DFT results

Within LAK on r2SCAN geometries, a Zn atom (bonded to 4 O; to 5 O without the defect; 2.65 Å from the defect) at an O vacancy holding two H (charge +2; as one H on metal and a hydroxyl; the missing O was bonded to 2 In, 1 Ga and 1 Zn; nearest metals Ga at 1.7 Å, In at 2.2 Å, Zn at 2.6 Å, In at 2.7 Å and Ga at 3.7 Å) in amorphous InGaZnO_x (In/Ga/Zn molar ratio 1/3/2) (remark: such values missed their lab check; a learned potential made the glass) is found to have a quadrupole coupling C_Q of ⁶⁷Zn of 27.4 MHz.
Within ωB97M-V/SMD//B3LYP-D4, the Si–O bond-breaking reaction between HF and Si(OH)2F-OH with participation of H3O⁺ under aqueous conditions (3 further explicit waters, etchant at 1 mol/L, its parts already together, associative path) (remark: this method missed its lab check; in ωB97M-V/SMD it lies below a neighboring minimum, so is no barrier from that side) is found to have a Gibbs energy of the second transition state relative to the separated reactants (H transfer, 25 °C) of 26.8 kJ/mol.
Within r2SCAN ΔSCF on r2SCAN+rVV10 geometries, a Cl atom (bonded to Hf) of intact adsorbed HfCp2Cl2 on Cu(111) (clean surface) (coverage 1.14 per nm²) (remark: not checked against measurements; the hole is probably overscreened in this small cell; a charge-transfer final state, so the main line may lie higher) is found to have a core-level Cl 2p3/2 binding-energy shift (relative to Cl bonded to Hf in gaseous HfCp2Cl2, after adding the adsorbate-free surface's work function) of -0.27 eV and a final-state (screening) part of the Cl 2p3/2 shift (relative to Cl bonded to Hf in gaseous HfCp2Cl2, after adding the adsorbate-free surface's work function) of -1.28 eV.
Within ωB97M-V/SMD//B3LYP-D4 with 12 explicit outer waters, [CuF4(H2O)]²⁻(aq) (square pyramidal, doublet) is found to have a total intrinsic atomic orbital charge on the outer waters of -0.55 e.
A C atom (bonded to 2 H and 2 C; one of 2 alike) of intact adsorbed BuNH2 on hydroxylated monoclinic HfO2(-111), with 2.3 terminal OH and 2.3 bridging OH per nm² (coverage 0.76 per nm²) was studied in r2SCAN+rVV10, where its bond length C-H equals 1.10 Å, its bond length C-C equals 1.52 Å and its height above the adsorbate-free surface's top heavy atom equals 2.2 Å.
SiI2N(C(CH3)(NCH3))(CH3)* → SiIN(C(CH3)(NCH3))(CH3)* + I* on the Ni-terminated δ-Ni2Si(100) surface (b < a < c) was studied in harmonic transition-state theory on rev-vdW-DF2 (remark: this method missed its lab check on barriers), where its log10 of the forward rate constant in s⁻¹ (200 °C) equals 12.0, its log10 of the forward rate constant in s⁻¹ (300 °C) equals 12.1 and its log10 of the forward rate constant in s⁻¹ (400 °C) equals 12.2.
Within DD-RSH-CAM, As-site Cr in As2Se3 (space group C2/m, #12) (on the 4i site with 6 Se neighbours at a mean 2.68 Å) is found to have a distance from the Cr atom to its nearest neighbour, Se (charge 0) of 2.54 Å, a displacement of the Cr atom from the lattice site (charge 0) of 0.15 Å, a distance from the Cr atom to its nearest neighbour, Se (charge -1) of 2.57 Å and a displacement of the Cr atom from the lattice site (charge -1) of 0.14 Å.
the dissociation of C6H5N3 into H⁺ and C6H4N3⁻ in aqueous solution (ligand, in any protonation state: benzotriazole) was studied in PBE0-D3(BJ)/SMD//B3LYP-D4 with 12 explicit outer waters (remark: the method's mean absolute error on like measurements is 1.6 log units), where its pKa at 25 °C equals 7.0.
Within r2SCAN+rVV10, the reaction Ga-O + H2 → Ga-H + H-O of one molecule with one Ga-O bond in amorphous InGaZnO4 network (at one 1.84 Å bond picked for a low product, with the attacked Ga bonded to 4 O, and the leaving O to 2 Ga and 1 Zn at angles of 89° and 96° to the bond) (remark: a learned potential made the glass) is found to have a zero-point correction to the energy of the molecule beside the bond before it reacts (relative to the free gas and the empty glass) of 0.20 eV.
Within r2SCAN+rVV10, monoclinic (P21/c) ZrO2 with Tm on 18.8% of the cation sites and compensating vacancies on 4.69% of the O sites (stress-free, one quasi-random Zr26Tm6O61 cell) (remark: the monoclinic phase is strongly distorted) is found to have a mean Born effective charge of Tm of 3.86 e, a mean Born effective charge of Zr of 5.20 e and a mean Born effective charge of O of -2.60 e.
solid Al(C8H19N2)Cl2 (C8H19N2 has SMILES CN(C)CC[N-]C(C)(C)C) (molecular crystal, space group P21, 2 formula units per primitive cell) was studied in rev-vdW-DF2 (remark: this method missed its lab check on differences between like compounds; this functional's sublimation energies depend on the pseudopotentials), where its static sublimation energy (no vibrations) equals 114.0 kJ/mol, its sublimation enthalpy at 298 K (estimated as the static energy minus 2RT) equals 109.0 kJ/mol, its energy to separate the crystal into unrelaxed molecules equals 120.2 kJ/mol and its energy change of a free molecule on relaxing from its shape in the crystal equals -6.2 kJ/mol.
Within r²SCAN, chlorine substituting for oxygen in amorphous indium zinc oxide with In:Zn = 1:2 (at an O site originally bonded to Zn at 2.02 Å, Zn at 2.04 Å, In at 2.09 Å, In at 2.16 Å) (remark: a learned potential made the glass; not checked against measurements; one site in one model) is found to have a reaction energy of filling the O vacancy (negative if favourable) (from ½Cl2, charge 0 when empty and +1 when filled, Fermi level at the conduction band minimum) of -2.16 eV and a reaction energy of filling the O vacancy (negative if favourable) (from ½Cl2, charge +2 when empty and +1 when filled, Fermi level at the conduction band minimum) of -1.35 eV.
Within PBE0-D3(BJ)//ωB97X-D3(BJ), the product complex of the gas-phase abstraction Ru(CH2CHCHCH2)(PhEt) + OH → Ru(cyclo[C(CHCH3)CHCHCHCHCH])(CH2CHCHCH2) + H2O (doublet; PhEt: ethylbenzene) (remark: not checked against measurements) is found to have an enthalpy at 298 K relative to the separated reactants of -139.7 kJ/mol.
the dissociation of adsorbed WOBr3 into adsorbed WBr3 and O on W(110) was studied in r2SCAN+rVV10//rev-vdW-DF2 (remark: the same calculation in rev-vdW-DF2 missed its lab check; a bond is so stretched that an adsorbate may be little more than its pieces; the barrier may be far too high, as the path may not begin at the reactant's lowest pose; no saddle, as the path falls straight to the products; a reactant or product has no intact minimum; further bonds break past the saddle), where its energy of the proposed path's top above the adsorbed reactant equals 0.39 eV.
A pair made of O-site N and In-site Si in bixbyite In2O3 (space group Ia-3, #206) (charge +3, spin 1/2, on the In site with 6 O at a mean 2.19 Å, about C1 symmetry, nucleus: In with 6 O at 2.11 to 2.35 Å, 3.22 Å from the atom with the most spin) was studied in HSE (remark: the isotropic part lacks core polarization), where its isotropic ¹¹⁵In hyperfine coupling a equals 40.5 MHz and its axial ¹¹⁵In hyperfine coupling b (A∥ = a + 2b) equals 5.22 MHz.
gaseous ZrEtCl⁻ (doublet, anion of: chloro(ethyl)zirconium) was studied in ωB97X-D3(BJ), where its Hirshfeld charge on the Zr atom equals -0.21 e, its Hirshfeld charge on the ethyl ligand equals -0.41 e, its Hirshfeld charge on the Cl atom equals -0.38 e, its Hirshfeld spin population on the Zr atom equals 0.97, its Hirshfeld spin population on the ethyl ligand equals 0.02 and its Hirshfeld spin population on the Cl atom equals 0.01.
Within rev-vdW-DF2, the dissociation of adsorbed SiH2F into adsorbed SiHF and H on Ru(0001) is found to have a Si-H distance in the transition state (breaking bond) of 2.19 Å, a magnitude of the transition state's imaginary frequency (rigid slab) of 283 cm-1 and a net Bader charge on the adsorbate in the transition state of 0.20 e.
Within r2SCAN+rVV10, the band of the rock of NH2 bonded to Si (2 modes per cell) at the reacting site after the step N-H* + Hf(NEtMe)4 → N-Hf(NEtMe)3* + HNEtMe on NH2-functionalized (101) face of α-cristobalite SiO2 (4.9 groups/nm²) (1.6 nm² cell) (remark: not checked against measurements; one of several forms of this termination; the product may have lower forms) is found to have an infrared intensity (per cell, field normal to the surface) of 10 km/mol.
4H-Ag (space group P63/mmc) ((10-10) top surface, current along [-12-10], single crystal with fully diffuse surfaces) was studied in r2SCAN + a Boltzmann size-effect model, where its thin-film resistivity at 295 K (5 nm thick) equals 4.91 μΩ cm, its thin-film resistivity at 295 K (10 nm thick) equals 3.79 μΩ cm and its thin-film resistivity at 295 K (20 nm thick) equals 3.07 μΩ cm.
An In atom (bonded to 6 O; 3.61 Å from the defect) at interstitial H (charge -1; as H on metal; nearest metals Zn at 1.7 Å, In at 1.9 Å, Zn at 2.3 Å, In at 2.7 Å and In at 3.3 Å) in amorphous In-Ga-Zn oxide (In:Ga:Zn = 3:1:1) was studied in LAK on r2SCAN geometries (remark: such values missed their lab check, which had only other elements; a learned potential made the glass; usually not the lowest form at this charge; includes a lasting rearrangement of the glass), where its quadrupole coupling C_Q of ¹¹⁵In equals 112 MHz.
the gas-phase reaction Al(CH3CH(CH3)O)(CH3)2 + cyclo[CH2SiH2CH2SiH2] → Al(CH2SiH2CH2SiH2CH3)(CH3CH(CH3)O)(CH3) (second reactant: a molecular model of a carbosilane ring of two Si; surface modeled: a low-k organosilicate) was studied in ωB97M-V//ωB97X-D3(BJ) (remark: another of the model's groups binds in the highest saddle, which may lie too low), where its Eckart tunneling factor at the highest transition state (100 °C) equals 1.1, its Eckart tunneling factor at the highest transition state (200 °C) equals 1, its Eckart tunneling factor at the highest transition state (300 °C) equals 1 and its Eckart tunneling factor at the highest transition state (400 °C) equals 1.
The reaction O-H* + Ru(EtCp)2 → O-Ru(EtCp)* + EtCpH (Ru(EtCp)2 = bis(ethylcyclopentadienyl)ruthenium) at a full inhibitor layer of acetylacetone (enol) (bound by Hacac + OH* → C5H7O2* + H2O; 3.6 per nm²), less one molecule per cell, on a-Al2O3 with a surface OH coverage of 7.2 per nm² (1.11 nm² cell) was studied in rev-vdW-DF2//r2SCAN+rVV10 (remark: not checked against measurements; an unconfirmed saddle; one patch of a glass that a learned potential made; the slab has a lower form), where its transition-state energy (relative to the separated reactants) equals 2.23 eV, its activation barrier (from the adsorbed state) equals 2.88 eV and its shift of the transition-state energy by the inhibitor (inhibited less uninhibited surface, each at its best site) equals 1.29 eV.
An O atom (bonded to Mo; one of 2 alike) of intact adsorbed MoO2Cl2 on Si(100)(2×1) with 0.5 ML OH and 0.5 ML H paired on each dimer, with OH confined to one side of the row (coverage 0.85 per nm²) was studied in r2SCAN on r2SCAN+rVV10 geometries (remark: at best metastable, as a reacted form is lower), where its Bader charge of O (ground state) equals -0.82 e.
Within ωB97M-V//ωB97X-D3(BJ), the gas-phase dissociation ZnMe(NCO) → Zn(NCO) + CH3 (remark: not checked against measurements) is found to have a bond dissociation energy at 0 K of 3.36 eV.
Within r2SCAN-D4//ωB97X-D3(BJ), the gas-phase dissociation AlH2(NMe2) → AlH(NMe2) + H (remark: not checked against measurements) is found to have a bond dissociation energy at 0 K of 3.46 eV.
ytterbium-doped wurtzite GaN (8.33% of cation sites) (stress-free, one quasi-random Ga44Yb4N48 cell) was studied in LDA (remark: not checked against measurements), where its electromechanical coupling kt² equals 3.4 %.
Within HSE06 on r2SCAN+rVV10 geometries, Sc/F co-doped ZrO2 (antipolar o-phase, Pbca, 12.5% Sc on cation sites, 6.25% F on anion sites) (stress-free, one quasi-random Zr28Sc4O60F4 cell) (remark: not checked against measurements) is found to have an energy relative to the polar Pca21 phase of -4.8 meV per formula unit.
An ordered alloy with scandium at a site fraction x = 1/8 on the aluminum sublattice of AlN (space group P6_3mc, #186) (wurtzite structure, neutral Al7ScN8 cell of symmetry P3m1, in tension along [0001], other stresses relaxed) was studied in GGA-PBEsol (remark: not checked against measurements; earlier instabilities weren't tested), where its ideal tensile strength (first peak of the true stress) equals 35.5 GPa, its engineering tensile strain at the peak stress equals 16 % and its change in the ideal tensile strength from the pure host's equals -13.6 %.
Within r2SCAN ΔSCF on r2SCAN+rVV10 geometries, a C atom (bonded to 3 H and N; one of 3 alike) of intact adsorbed NMe3 on clean (100) surface of TiN (coverage 0.86 per nm²) (remark: not checked against measurements) is found to have an initial-state part of the C 1s shift (relative to C bonded to 3 H and N in gaseous NMe3, after adding the adsorbate-free surface's work function) of 0.81 eV.
Gd-doped m-ZrO2 (P21/c), 6.25 cat% Gd, with 1.56% compensating O vacancies (clamped to the polar phase's (001) plane at -1% biaxial strain, in its own lowest orientation, one quasi-random Zr30Gd2O63 cell) was studied in LDA (remark: not checked against measurements), where its mean static permittivity (at fixed strain) equals 18.6, its static permittivity normal to the film (at fixed strain, with its long axis along the film's normal and its twofold axis in the film's plane) equals 15.9, its mean optical permittivity equals 5.23, its lowest principal static permittivity (at fixed strain) equals 15.8, its middle principal static permittivity (at fixed strain) equals 19.4 and its highest principal static permittivity (at fixed strain) equals 20.6.
Within one-shot HSE06 on r2SCAN+rVV10 orbitals and geometries, an isolated slab with 5 metal-atom layers built from bulk P42/nmc Hf0.5Zr0.5O2 in the (101) orientation (indexed on a 3.6 × 3.6 × 5.2 Å cell, Hf and Zr in alternate planes, with 1 × (3 O replaced by 2 N) on each face per 45 Å² cell) (remark: not checked against measurements; it may have no barrier to the lower form; only metastable; the k-mesh can miss a band edge) is found to have an ionisation energy (face with the higher vacuum level) of 6.85 eV, an ionisation energy (face with the lower vacuum level) of 6.50 eV, an electron affinity (face with the higher vacuum level) of 2.45 eV, an electron affinity (face with the lower vacuum level) of 2.10 eV and a calculated band gap (counting any surface states) of 4.40 eV.
Within r2SCAN + T-matrix and Boltzmann transport, P-site Cl in cubic InP (space group F-43m, #216) (charge +2, no free-carrier scattering, 1e20 defects/cm³) (remark: this method missed its lab check on dopants that give free carriers; the defect's scattering is probably a little low) is found to have a mean phonon-defect scattering rate from the force-constant change alone (0.5 THz) of 0.095 ns⁻¹, a mean phonon-defect scattering rate from the force-constant change alone (1 THz) of 2.9 ns⁻¹, a mean phonon-defect scattering rate from the force-constant change alone (1.5 THz) of 49 ns⁻¹, a mean phonon-defect scattering rate from the force-constant change alone (2 THz) of 49 ns⁻¹ and a mean phonon-defect scattering rate from the force-constant change alone (3 THz) of 52 ns⁻¹.